DFT results

TaB2(0001)/AlGaAs2(100) [zincblende (110)] interface, fit 2 | r2SCAN+rVV10 with HSE06 band edges (remark: this method failed a lab check: a barrier's change between two metals on one substrate) | electron barrier: 0.476 eV | hole barrier: 1.27 eV
Ti3AlN(100)/Rb2PtS2(001) junction | r2SCAN+rVV10 (remark: this method failed a lab check: work of separation) | work of separation: 0.382 J/m²
TiO2(100) [P4_2/mnm] with a FeGa3(101) overlayer | r2SCAN+rVV10 with HSE06 band edges | valence offset (film less substrate): 2.34 eV | conduction offset (film less substrate): -0.113 eV
HfSe3(001) with a monoclinic HfZrO4(001) [ferroelectric hafnia (100)] overlayer | r2SCAN+rVV10 with HSE06 band edges | valence offset (film less substrate): -2.70 eV | conduction offset (film less substrate): 2.20 eV
RhIr3 (I4/mmm) | DFT (r2SCAN) | work of adhesion to sapphire(0001) by r2SCAN: 1.36 J/m² | energy of the interface with sapphire(0001) by r2SCAN: 3.01 J/m² | wetting ratio with sapphire(0001) by r2SCAN: 0.27
Ni3FeSe4 (P-43m), (210) surface | DFT (r2SCAN) | surface energy: 0.6 J/m2
ML α-In2Se3 (octahedral In down) in contact with Ni(100) | r2SCAN+rVV10 with HSE06 band edges (remark: the sheet didn't stay whole; this method failed a lab check: a barrier's change between two contacts, against spectra) | electron barrier: 0.0342 eV | hole barrier: 1.50 eV
Fm-3m Pt(111) on C2/c SnNb2O6(100) | r2SCAN+rVV10 | shortest distance across: 2.62 Å | interface dipole: 1.37 eV
LuNiAl (P-62m) | r2SCAN+rVV10 | work of adhesion to Al(111) by r2SCAN+rVV10: 2.89 J/m²
Fm-3m Ag(111) on R-3m Ba3As2O8(0001) | r2SCAN+rVV10 (remark: this method failed a lab check: work of separation) | work of separation: 0.444 J/m²
ML Bi2Se3 in contact with W(110) | r2SCAN+rVV10 (remark: the sheet didn't stay whole) | unrelaxed work of separation: 4.84 J/m² | spacing: 2.02 Å | work function of the contact: 5.00 eV | change of vacuum level on adding the sheet: 0.107 eV
CrN(100) with a rhombohedral GeTe(11-20) overlayer | r2SCAN+rVV10 with HSE06 band edges | valence offset (film less substrate): 0.630 eV | conduction offset (film less substrate): -0.283 eV
KZnF3(100)/FeSe2(101) junction | r2SCAN+rVV10 | work of separation: 0.695 J/m² | shortest distance across: 2.55 Å | interface dipole: 0.822 eV
W(110)/LaAlO3(10−10) interface | r2SCAN+rVV10 (remark: this method failed a lab check: a work of adhesion's change between two substrates) | work of separation: 1.67 J/m² | work of adhesion (at most twice the metal's surface energy): 1.67 J/m² | contact angle: 125 degrees
TiRu(110)/Ge(100) junction | r2SCAN+rVV10 (remark: this method failed a lab check: work of separation) | work of separation: 2.88 J/m²
Ni2Si(001)/AlSb(110) junction | r2SCAN+rVV10 | shortest distance across: 2.39 Å | interface dipole: 0.138 eV
K3As(0001) with a Ba5Ta4O15(0001) overlayer | r2SCAN+rVV10 with HSE06 band edges | valence offset (film less substrate): -3.88 eV | conduction offset (film less substrate): -0.258 eV
ScAl3(110)/RbDyS2(10-14) interface | r2SCAN+rVV10 with HSE06 band edges (remark: this method failed a lab check: a barrier's change between two metals on one substrate; 4f levels left out) | electron barrier: 0.499 eV | hole barrier: 2.64 eV
ML MoTe2 in contact with Sc(0001) | r2SCAN+rVV10 with HSE06 band edges (remark: this method failed a lab check: a barrier's change between two contacts, against spectra) | electron barrier: 0.564 eV | hole barrier: 0.812 eV
ThBC (P4_122) | r2SCAN+rVV10 | density: 9.37 g/cm³ | energy above competing phases: -23 meV/atom | cohesive energy: 7.38 eV/atom | states at Fermi level: 0.33 per eV per atom; vs measured: density 9.47 g/cm³ (from unit cell)
Mo(100)/Lu2O3(100) junction | r2SCAN+rVV10 | shortest distance across: 1.97 Å | interface dipole: 2.34 eV
Zr(10-11)/RbTbS2(10-14) junction | r2SCAN+rVV10 (remark: this method failed a lab check: work of separation) | work of separation: 1.24 J/m²
ScSe(100)/bcc W(110) junction | r2SCAN+rVV10 | work of separation: 2.08 J/m² | shortest distance across: 2.60 Å | contact potential: -1.74 eV
GaSb/In0.0625Ga0.9375As0.125Sb0.875 heterojunction, (110) orientation, at the in-plane lattice constant of GaSb | HSE06 with spin–orbit coupling | electron barrier from the first layer into the second: -0.237 eV | hole barrier from the first layer into the second: 0.0205 eV | theoretical first layer's gap: 0.593 eV | theoretical second layer's gap: 0.377 eV